At the RPBE//rev-vdW-DF2 level, CH₃OH* dissociation to CH₂OH* + H* on the CoSi(100) surface exposing both Co and Si shows an activation barrier relative to the adsorbed reactant of 1.03 eV and an ETS relative to the gas-phase reactant of 0.76 eV.

According to rev-vdW-DF2//r2SCAN+rVV10, the reaction MoF6 → MoF5* + F* on clean (111) surface of copper (surface cell area 0.88 nm²) (remark: r2SCAN+rVV10 missed its lab check on barriers) has a ΔE‡ (from the adsorbed state) of 1.20 eV and a saddle-point energy relative to the isolated reactants of 0.38 eV.

According to r2SCAN+rVV10, BCl₃ on Ge(100)-(2×1) where every dimer carries one OH on one atom and one H on the other, the OH always on the same side of the row (intact molecule, surface coverage 0.78 nm^-2) (remark: at best metastable, as a reacted form is lower in r2SCAN+rVV10) has an adsorbate net charge from Bader analysis of -0.02 e and an E_vac(after adsorption) − E_vac(before adsorption) of 0.74 eV.

According to optB88-vdW//rev-vdW-DF2, the bond scission of adsorbed CH₃CH₂CH₂CH₂ that gives CH₃CH₂CHCH₂* and H* on ruthenium (101̄5) (remark: the same calculation in rev-vdW-DF2 missed its lab check) has an activation barrier relative to the adsorbed reactant of 0.09 eV.

At the LDA on r2SCAN+rVV10 geometries level, a freestanding (1̄11)-oriented monoclinic HfO₂ (P21/c) thin film with a thickness of 5 cation layers (pristine surfaces, ε_biaxial = +3%) (remark: not checked against measurements) shows a γ_surf (mean of both faces, relative to the equally strained crystal) of 1.50 J m-2, a relative energy (unstrained monoclinic P21/c bulk taken as zero) of 547.9 meV per cation, an E_rel of the parent bulk at equal strain (ref. unstrained bulk m-phase, P21/c) of 114.7 meV per cation and a vacuum-level difference ΔE_vac between the two sides (absolute value) of 0.00 eV.

At the r²SCAN level, an In atom (neighbours O at 2.10, 2.12, 2.13, 2.14 and 2.30 Å; H at 2.18 Å; nearest metal Zn at 2.85 Å; 2.18 Å from the defect) at an O vacancy holding two H (charge +1; as H2; the missing O was bonded to 2 In, 1 Ga and 1 Zn; nearest metals Zn at 2.2 Å, Ga at 2.3 Å, In at 2.6 Å, In at 2.6 Å and Ga at 3.2 Å) in amorphous InGaZnO4 of low density (4.75 g/cm³) (remark: not checked against measurements; a learned potential made the glass; this method's Ga and In couplings were 30 to 70% too small in two measured radicals; the isotropic part lacks core polarization; this form is never the stable one in HSE06) shows a ¹¹⁵In isotropic hyperfine coupling constant of 468 MHz, a ¹¹⁵In hyperfine interaction along the principal axis of weakest coupling of 445 MHz, a principal hyperfine parameter Aii of ¹¹⁵In (second largest in magnitude) of 448 MHz and a ¹¹⁵In A-tensor principal value (largest by absolute value) of 511 MHz.

At the RPBE + Boltzmann transport with electron-phonon scattering level, tetragonal Hf₂Hg (space group I4/mmm, #139) (remark: the same calculation in r2SCAN missed its lab check; the lattice has imaginary phonons at 295 K in one or more functionals) shows an electrical resistivity due to phonon scattering at 295 K, current along a of 50.1 μΩ cm, a c-axis phonon-limited resistivity at 295 K of 74.8 μΩ cm, an electron-phonon resistivity ρe-ph at 295 K (inverse of the orientationally averaged conductivity) of 56.3 μΩ cm and a carrier mean free path of the electrons at 295 K, as the ρλ product over the electron-phonon resistivity of 2.50 nm.

At the r2SCAN+rVV10 level, the reaction N-H* + SiH3(NiPr2) → N-SiH3* + HNiPr2 (first ligand exchange) on β-Si₃N₄(0001) with mixed NH₂ (6.0 per nm²) and NH (6.0 per nm²) termination (1.50 nm² supercell) (remark: this method missed its lab check on barriers) shows a transition-state energy relative to the adsorbed state of 1.37 eV, an energy of the transition state above the separated reactants of 0.84 eV, a ΔE‡_rev (adsorbed products) of 1.53 eV and an overall energy barrier including desorption (largest rise from any state to a later one) of 1.37 eV.

According to PBEsol (partly with r2SCAN force constants) + T-matrix and Boltzmann transport, lithium in an interstitial position (Liᵢ) in indium monophosphide (q = +1, n_def = 1 × 10²⁰ cm⁻³, no scattering by free carriers) (remark: the same calculation in r2SCAN missed its lab check on dopants that give free carriers; the defect's scattering is probably a little low) has a drop in κ_lat at T = 300 K of 32 % and an increase in thermal resistivity at 300 K of 9.3 m K/kW.

According to r2SCAN-D4//PBE0-D3(BJ), the gas-phase reaction HfCp(OEt)3 → HfCp(OEt)2 + OEt (remark: not checked against measurements) has a BDE at 298 K of 443.9 kJ/mol.

At the HSE06+D3(BJ) level, a Se vacancy with added 2 F near the interface of amorphous HfO2 on monolayer WSe2 (1.6 Å from interface 1, on the WSe₂ monolayer side) (remark: one site in one model) shows a total spin moment in charge state -1 of 1 μ_B and a highest Hirshfeld atomic spin density, on W, q = -1 of 0.78 μ_B.

At the scalar-relativistic LDA level, an isolated system of one neutral neon atom and one neutral gold atom (lowest state found, E(AB) − E(A) − E(B)) (remark: not checked against measurements) shows an interatomic potential at 0.25 Å of 7569.8 eV, an interatomic potential at 0.3 Å of 4847.2 eV, an interatomic potential at 0.35 Å of 3253.2 eV, an interatomic potential at 0.4 Å of 2272.5 eV, an interatomic potential at 0.45 Å of 1629.7 eV and an interatomic potential at 0.5 Å of 1187.3 eV.

According to HSE06, the nitrogen–vacancy complex (NC–VSi) in 4H-carborundum (polytype: 4H, defect charge: 0, total spin: 3/2, C site: hexagonal, Si site: quasi-cubic, approx. defect point group: Cs) (remark: a state with opposed spins is lower; not HSE06's ground state) has a spin population summed over all C atoms of 2.79 electrons, a spin population summed over all N atoms of 0.05 electrons and a spin population summed over all Si atoms of 0.17 electrons.

At the ωB97M-V//ωB97X-D3(BJ) level, the gas-phase dissociation MoO2(OEt)⁺ → MoO2⁺ + OEt (remark: not checked against measurements; a structure keeps a stray imaginary mode) shows a 0 K dissociation energy of 4.42 eV.

At the r2SCAN + Landauer transport level, the (20-25)[1-210] symmetric tilt grain boundary in hcp Os (remark: this method missed its lab check; a lower structure may exist; may depend on the cell's size; may not be converged) shows a specific resistance of 0.823 fΩ m², a R̄ of 54.9 % and a Landauer conductance per unit area of 0.6663 ×10¹⁵ S/m².

According to r2SCAN+rVV10, the reaction Ga(CH3)3(g) → Ga(CH3)2* + CH3* (dissociative adsorption; Ga(CH3)2 goes to the Ge atom and CH3 to the Si atom) at neighbouring atoms of two dimers in one row (bare Si and bare Ge) on otherwise hydrogen-terminated Si(001) 2x1 surface (2.36 nm² supercell) has a change in the pre-reaction adsorption energy on including ZPE of -0.01 eV and a zero-point vibrational contribution to the energy of reaction, with the separated reactants as the zero of energy and the product as the final state of 0.05 eV.

According to r²SCAN, a ruthenium dopant on a niobium site (RuNb) in cubic columbium carbide (space group Fm3̄m, #225) (remark: not checked against measurements) has an E_sol(Ru), μ_Ru = E_bulk(Ru), μ_Nb = E_bulk(Nb) of 3.20 eV.

According to r2SCAN+rVV10//rev-vdW-DF2, Si-terminated hexagonal MoSi₂(101̄1) covered with atomic iodine (supercell area of 1.07 nm²) (remark: not checked against measurements; the surface itself rearranges) has an average formation energy per adsorbate at a coverage of 0.9 nm⁻², relative to gas-phase I2 of -1.75 eV, an average formation energy per adsorbate at a coverage of 1.9 nm⁻², relative to gas-phase I2 of -1.65 eV, an average formation energy per adsorbate at a coverage of 2.8 nm⁻², relative to gas-phase I2 of -1.57 eV, an average formation energy per adsorbate at a coverage of 3.7 nm⁻², relative to gas-phase I2 of -1.52 eV, an average formation energy per adsorbate at a coverage of 4.7 nm⁻², relative to gas-phase I2 of -1.45 eV and an average formation energy per adsorbate at a coverage of 6.6 nm⁻², relative to gas-phase I2 of -1.32 eV.

At the r2SCAN ΔSCF on r2SCAN+rVV10 geometries level, a C atom (bonded to H, C and N, and to Ir of the surface) of intact adsorbed pyrrole on Ir(111) surface with a 1/4 ML (2×2) oxygen overlayer in fcc hollow sites (adsorbed at an areal density of 0.98/nm²) (remark: not checked against measurements; a bond of the surface opens) shows a core-level C 1s binding-energy shift (relative to C bonded to H, N and C in gaseous pyrrole, after adding the adsorbate-free surface's work function) of 0.03 eV, an initial-state part of the C 1s shift (relative to C bonded to H, N and C in gaseous pyrrole, after adding the adsorbate-free surface's work function) of 2.96 eV and a final-state (screening) part of the C 1s shift (relative to C bonded to H, N and C in gaseous pyrrole, after adding the adsorbate-free surface's work function) of -2.93 eV.

According to transition-state theory with Eckart tunneling on PW6B95-D3(BJ)//ωB97X-D3(BJ), the homogeneous gas-phase silylation step Si(OCH₃)₄ + Si₂H₆ → CH₃OSi(OCH₃)(SiH₃)OCH₃ + SiH₃OCH₃ (remark: not checked against measurements) has a log₁₀[k∞(100 °C)/(cm³ molec⁻¹ s⁻¹)] of -39.5, a log₁₀[k∞(200 °C)/(cm³ molec⁻¹ s⁻¹)] of -34.3, a log₁₀[k∞(300 °C)/(cm³ molec⁻¹ s⁻¹)] of -31.0 and a log₁₀[k∞(400 °C)/(cm³ molec⁻¹ s⁻¹)] of -28.5.

According to r2SCAN+rVV10, polar Pca2₁ ZrO₂ containing Y on 12.5% of cation sites together with compensating O-site vacancies on 3.12% of O sites ((111)-oriented film at 0% biaxial strain, single Zr₂₈Y₄O₆₂ special quasirandom structure) (remark: a more distorted form of the stress-free polar phase is lower) has a mass density of 5.822 g/cc and an effective polar optical phonon frequency of 286 1/cm.

At the r²SCAN level, germanium on a ruthenium site at an antiphase domain boundary lying on (110) in cubic ruthenium monoaluminide (space group Pm3̄m, #221) (R = 1/2[11̄1], after in-plane sliding away from the ideal structure) (remark: not checked against measurements; the reference site may not be converged) shows a ΔE_seg (site adjacent to the fault plane, nearest position, negative = segregation favored) of 0.004 eV.

At the RPBE//rev-vdW-DF2 level, protonation of adsorbed acac by NH₃* to form Hacac* and NH₂* on Mo(111) (Hacac: acetylacetone (enol), acac: acetylacetonate) shows a transition-state energy relative to the separately adsorbed reactants of 1.21 eV.

According to r2SCAN+rVV10, RuO4 adsorbed on a full inhibitor layer of butyl(dimethylamino)dimethylsilane (bound by SiMe2(nBu)(NMe2) + H* → SiC6H15* + C2H7N; 2.1 per nm²) on amorphous SiO2 with 4.1 OH per nm² (1.45 nm² cell) (remark: one patch of a glass that a learned potential made; the slab has a lower form) has a minimum Ru(molecule)–O(surface) distance of 3.05 angstrom, a height of the precursor's Ru relative to the undisturbed layer's topmost non-H atom of -1.9 angstrom and a Q_Bader(adsorbate) of -0.06 e.